Calculated properties

Compound	Space group	Theory	Result
orthorhombic In₃GeO₆	Cmc2₁	HSE06 + spin-orbit coupling	relaxation-time-normalized electrical conductivity of the undoped crystal at room temperature 220 ×10¹⁸ per Ω m s; relaxation-time-normalized electrical conductivity of the undoped crystal at 600 K 220 ×10¹⁸ per Ω m s; relaxation-time-normalized electrical conductivity of the undoped crystal at 900 K 220 ×10¹⁸ per Ω m s
CdBeSe2	Pmc21	r²SCAN	largest longitudinal piezoelectric stress constant 0.10 C m⁻²; largest longitudinal piezoelectric charge coefficient 1.6 pC/N; highest piezoelectric d constant for shear deformation 3.4 pC/N; hydrostatic piezoelectric strain coefficient (magnitude) 0.6 pC/N; highest longitudinal piezoelectric coefficient g 20.3 mV m/N; maximum thickness-mode electromechanical coupling coefficient k_t² 0.1 %